According to GGA-PBEsol, In on the Cu site in MgMnCu₂S₄ (I4̄2m) (1 of 8 replaced) has an a of 5.376 Å, a lattice parameter c of 10.55 Å, an average bond length at the dopant site (4 nearest neighbors) of 2.464 Å and a volumetric strain based on volume per atom of 3.451 %. At the optB88-vdW level, Bi on the Sn site (site 1 of 2) in ordered Sr₀.₅Ca₀.₅SnTe₂ (P2/m) (1 of 8 replaced) (remark: doubtful: it includes the strain energy of another functional's geometry) shows an energy of substitution of 1.2 eV. According to HSE, Al on the Ge site in LaZn₂GaGe (Cmme) (1 of 6 replaced) has an energy of substitution of 0.4 eV. According to r²SCAN+SOC, a neutral native Se interstitial in Zr₅Sb₃Se (P6₃/mcm) (36 atoms per supercell, pure elements as reference) (remark: doubtful: it includes the strain energy of another functional's geometry) has an E_f of 2.9 eV. At the GGA-PBEsol level, Nb on the Ta site in a sheet of HfTaS₃Se (1 of 6 replaced) shows an energy of substitution of -0.1 eV. At the GGA-PBEsol level, GaAl3N2As2 (P1) shows a V/N of 16 Å³/atom. At the GGA-PBEsol level, In substituting for Ti in LiNbO3-type ZnTiO3 (R3c) (1 in 14) shows an energy of substitution of 6.5 eV. At the HSE level, a neutral vacancy on the Li sublattice in zinc blende lithium bromide (periodic cell with 54 atoms) shows a calculated largest energy gap near the Fermi level of 5.703 eV, a calculated energy separation between the highest filled and lowest empty states of 0.000 eV, a net μ_spin per cell of 1 μ_B and a maximum local spin moment of 0.141 μ_B. As measured, undoped LiBr (NaCl structure, Fm-3m) has a band gap of 7.6 eV. At the r²SCAN+rVV10 level, CaSnGeP2 (R3m) (remark: doubtful) shows an index of refraction at 589 nm of 4.205. According to PBEsol+D3(BJ), I on the Te site in Ga₂S₂Te (I4₁md) (1 of 6 replaced) (remark: doubtful: it includes the strain energy of another functional's geometry) has an energy of substitution of 0.5 eV. At the GGA-PBEsol level, La₂Cu₃Si(101̄0) (P6₃/mmc) (film thickness 4.8 Å) shows a calculated bandgap of 0.0 eV. At the r²SCAN level, ordered Hf₀.₅Ti₀.₅VO₄(100) (Cmmm) (film thickness 9.7 Å) shows a surface energy σ of 0.9 J m⁻².